We ran PBE0-D3(BJ) on gaseous TaCl4(StBu) and found that its molecular dipole moment is 3.65 D, its highest occupied molecular orbital eigenvalue, ε_HOMO is -7.98 eV, its calculated E_LUMO − E_HOMO is 4.47 eV, its ZPVE is 338.8 kJ mol⁻¹, its standard molar entropy at 298 K is 524 J/(mol K) and its harmonic frequency of the strongest IR band is 363 1/cm.

We ran RPBE on rescaled rev-vdW-DF2 geometries on Br in place of one Ru atom 0.7 Å below the Ru(10-10) surface (Br relaxes off the site) (remark: the same calculation in rev-vdW-DF2 missed its lab check on pure metals) and found that its formation energy of substitutional Br on the Ru site relative to HBr(g) − 1/2 H2(g) and Ru(s) is -0.20 eV and its ΔE_seg (this site minus the equivalent site at 4.6 Å depth) is -5.04 eV.

When ring-C6 adsorbed on Al-terminated Al3Ta(110) (ring-C6: a ring of bare carbon atoms) is calculated with rev-vdW-DF2, the d(C_ads–Al_surf), shortest is 1.91 Å, the d(C_ads–Ta_surf), shortest is 2.36 Å and the carbon–carbon bond length in the adsorbate is 1.43 Å.

We ran r2SCAN on an O atom (bonded to 1 In, 1 Ga and 2 Zn; 3.29 Å from the defect) at an O vacancy holding one H (charge -1; as H on metal; the missing O was bonded to 1 In, 1 Ga and 2 Zn; nearest metals Zn at 1.9 Å, Ga at 1.9 Å, In at 2.2 Å, Zn at 2.3 Å and Zn at 3.4 Å) in amorphous oxide with a metal composition of In:Ga:Zn = 5:1:6 (remark: such values missed their lab check; a learned potential made the glass; it may ionize in a larger cell; metals trap two of the electrons, and in HSE06 such forms are almost never as stable as charge +1; the sign means little, as η is near 1) and found that its ¹⁷O quadrupolar coupling constant C_Q is -3.04 MHz and its electric-field-gradient (EFG) asymmetry η is 0.99.